First-principles data

| crystal | symmetry | case | theory | remark | result |
|---|---|---|---|---|---|
| Na2S | P63/mmc | - | DFT (PBE) | doubtful: it includes the strain energy of another functional's geometry | energy relative to the Fm-3m structure 103.8 meV/atom |
| Bi$_{3}$Au | P4/mmm | - | SevenNet-0 (machine-learned potential) | - | energy relative to the Fm-3m structure -68.56 meV/atom |
| Cu$_{2}$Te (cuprous telluride) | I4$_{1}$/amd | - | revTPSS | doubtful: it includes the strain energy of another functional's geometry | energy relative to the Fm-3m structure 86.42 meV/atom |
| Ba2ZrTiO6 | Fm-3m | started as R3m | r2SCAN+rVV10 | doubtful: it includes the strain energy of another functional's geometry | energy relative to the Fm-3m structure 0.02 meV/atom |
| NbZrPb$_{2}$O$_{6}$ | P4mm | - | DFT (PBE) | doubtful: it includes the strain energy of another functional's geometry | energy relative to the Fm-3m structure -15.89 meV/atom |
| ZrS$_{2}$ (zirconium(IV) sulfide) | P4$_{2}$/nmc | - | MACE-MPA-0 (machine-learned potential) | doubtful: it includes the strain energy of another functional's geometry | energy relative to the Fm-3m structure -18.20 meV/atom |
| Ba$_{2}$AlTaO$_{6}$ (barium aluminum tantalate) | Fm$\bar{3}$m | input structure in space group R$\bar{3}$ | r2SCAN+D3(BJ) | - | energy relative to the Fm-3m structure 0.01 meV/atom; Poisson's ratio (Hill average) 0.250; longitudinal speed of sound in a polycrystal 6.549 km/s; transverse speed of sound in a polycrystal 3.782 km/s; elastic Debye temperature 537.7 K |
| ReMgSr$_{2}$S$_{6}$ | Fm$\bar{3}$m | input structure in space group I4/mmm | MACE-MPA-0 (machine-learned potential) | - | energy relative to the Fm-3m structure 0.00 meV/atom |